Calculated properties

The recoil ejection of AlCl from the surface of initially bare Al(111), then modified (added Cl: 7.3 per nm²) (kick along the outward normal to the group fragment of 1 Al and 1 Cl as a whole with ligands that it shared with its neighbours, which has 8 Al-Al and 1 Cl-Al bonds to the surface and whose Al lies 5.72 Å below the highest atom, 0.83 nm² cell at 0 K) was studied in r2SCAN molecular dynamics (remark: this method missed its lab check on differences between elements' cohesive energies; may be off, as the trajectory didn't conserve energy well; it passes close to another atom; the threshold for a recoil of one of its atoms alone could be quite different), where its threshold recoil energy equals 3.43 eV and its ratio of the threshold recoil energy to the frozen-atom removal energy equals 1.30.